Calculated properties

With PBEsol+DMFT, we obtain for MnAu2Al (space group P63/mmc) a largest long-lived d-shell local moment in the paramagnetic state of 3.909 μ_B and an instantaneous d-shell moment (maximum over sites) of 3.989 μ_B.
With r2SCAN, we obtain for Y2SbO2 (space group Fmmm) a volume of 19.6 Å3/atom.
With HISS, we obtain for the Ga3Al2P5 (100) surface (space group C2, No. 5) (film thickness 8.6 Å) an electron affinity (EA) of 3.32 eV.
Calculations on a substitutional nickel impurity at the cobalt site (site 2 of 2) in Co3Cu4 (space group R-3m, No. 166) (x_Ni = 16.7%) with optB88-vdW yield a density of electronic states g(E) within roughly 0.4 eV on either side of the Fermi level of 0.912 states/eV per atom, a spin polarization near the Fermi level of -52.00 %, a net spin magnetization integrated over the cell of 7.491 μ_B and a largest atomic spin magnetic moment of 1.566 μ_B.
Calculations on a substitutional mercury impurity at the zinc site in Ti5ZnGa2 (space group C2/m, No. 12) (sublattice concentration 1/4) with PET-OMAD-S (machine-learned potential) yield a ΔE_sub of -0.01 eV.
Calculations on Ti2RhN (space group R-3m) with MACE-MPA-0 (machine-learned potential) yield a GH of 61.11 GPa, a Young's modulus E in the Hill approximation of 164.7 GPa, a single-crystal elastic constant C11 of 310.5 GPa, a single-crystal elastic constant C12 of 97.37 GPa, a single-crystal elastic constant C13 of 123.0 GPa and a single-crystal elastic constant C33 of 316.1 GPa.
Calculations on a neutral missing chlorine atom (site 3 of 3) in TlZnCl3 (space group Cc, No. 9) (30-atom simulation cell) with PBEsol yield a net spin magnetization integrated over the cell of 1 μ_B and a largest atomic spin magnetic moment of 0.110 μ_B.
With HSE06, we obtain for Ta8Pt (space group I4/mmm) a calculated VBM–CBM gap of 0.00 eV.
Calculations on the (010) surface of Sc2Te3 (space group Immm) (11.5 Å film) with BEEF-vdW yield an ionization potential (IP) of 5.37 eV.
Calculations on MnCoGe (space group Pnma, No. 62) with GAM (remark: doubtful: the average over energy may be far from the value at the Fermi level itself, and can even change the other way) yield a density of electronic states g(E) within roughly 0.4 eV on either side of the Fermi level of 0.491 states/eV per atom.
With SOGGA, we obtain for Ge substituting for C in LaPt2B2C (space group I4/mmm) (1 in 5) (remark: doubtful: it includes the strain energy of another functional's geometry) a ΔE_sub of 2.25 eV.
Calculations on the CaPd2GeSi (100) surface (space group I4mm, No. 107) (film thickness 4.2 Å) with r2SCAN yield a surface formation energy of 1.14 J/m².
Calculations on neutral interstitial copper in WOI3 (space group P4_2/mnm, No. 136) (40-atom simulation cell) with r2SCAN+rVV10 (remark: doubtful) yield a largest atomic spin magnetic moment of 0.603 μ_B.
With PBEsol, we obtain for CuMnNiGeO6 (space group R3, No. 146) (remark: not the ground state) a net magnetic moment μ of 0.40 μB/atom.
With r2SCAN+rVV10, we obtain for a substitutional chromium impurity at the aluminum site (site 2 of 3) in aluminum tetraoxycarbide (space group Cmc2_1, No. 36) (sublattice concentration 1/24) a net spin magnetization integrated over the cell of 3 μ_B and a largest atomic spin magnetic moment of 2.464 μ_B.
With r2SCAN+rVV10, we obtain for the CsScS2 (11-20) surface (space group P6_3/mmc, No. 194) (film thickness 5.7 Å) an electron affinity (EA) of 2.30 eV.
With r2SCAN+D3(BJ), we obtain for Zr2Ti2TeSe4S3 (space group Pm) an E_f of -1.46 eV per atom.
With PET-MAD-S 1.6 (machine-learned potential), we obtain for HgZn4SeTe4 (space group Cm) a bulk modulus B of 47 GPa.
Calculations on the La2H5 (110) surface (space group I4_1/amd, No. 141) (film thickness 5.8 Å) with HISS (remark: doubtful: it includes the strain energy of another functional's geometry) yield a surface formation energy of 0.89 J/m².
Calculations on a (110) film of MgSc3In2 (about 8 Å thick) with PBEsol yield a workfunction of 3.99 eV.
Calculations on the Sc6Sb3AsSe2 (010) surface (space group C2/m, No. 12) (film thickness 5.9 Å) with vdW-DF-cx yield a workfunction of 3.63 eV.
With r2SCAN, we obtain for Br substituting for Se (next to 3 Ta) in a sheet of VTaCSe2 (5.56% Br) (remark: doubtful) a workfunction of 4.73 eV.
Calculations on a neutral native indium interstitial in Cu6InO8Cl (space group Fm-3m, No. 225) (32-atom simulation cell) with r2SCAN yield a density of electronic states g(E) within roughly 0.4 eV on either side of the Fermi level of 0.379 states/eV per atom.
Calculations on a film, in (101) orientation, of Sc5Cu4Al (~13 Å thick ({510} of the parent cubic lattice), outermost Cu replaced by Ag) with r2SCAN yield a net magnetic moment μ of 0.06 μB/atom.
With r2SCAN, we obtain for the V3W3Ge2 (10-10) surface (space group R32, No. 155) (film thickness 3.9 Å) a surface formation energy of 2.58 J/m².
Calculations on the scheelite-type hafnium germanate (101) surface (film thickness 8.8 Å) with vdW-DF3-opt1 (remark: doubtful: it includes the strain energy of another functional's geometry) yield a surface formation energy of 1.93 J/m².
With HSE06, we obtain for Hf2RuRh (space group P4/mmm) a density of electronic states g(E) within roughly 0.2 eV on either side of the Fermi level of 0.443 states/eV per atom and a mean magnitude of the group velocity on the Fermi surface of 6.558 10⁵ m/s.
Calculations on the In2Al2AsSb3 (010) surface (space group P1, No. 1) (film thickness 8.8 Å) with HSE06 yield an average nearest-neighbor distance of 2.604 angstrom, a vertical distance between the film's topmost and bottommost nuclei of 7.511 angstrom and a minimum interatomic distance of 2.446 angstrom.
Experiment gives Co (Fm-3m) a band gap of 0 eV (A1, metallic, no gap). Calculations on cobalt (space group Fm-3m, No. 225) with HSE06 yield a calculated VBM–CBM gap of 0.00 eV.
Calculations on a substitutional gallium impurity at the boron site (site 2 of 2) in AlB2P3 (space group P6_3mc, No. 186) (sublattice concentration 1/16) with BEEF-vdW yield a ΔE_sub of 0.41 eV.
With r2SCAN+SOC, we obtain for the (10-10) surface of Mg3Sc3Pd2Au (space group P-62m) (18.7 Å film) (remark: doubtful: it includes the strain energy of another functional's geometry) a surface formation energy of 1.25 J/m².
With HSE06, we obtain for the (010) surface of RbNa4I5 (space group C2/m) (6.9 Å film) a calculated VBM–CBM gap of 3.90 eV.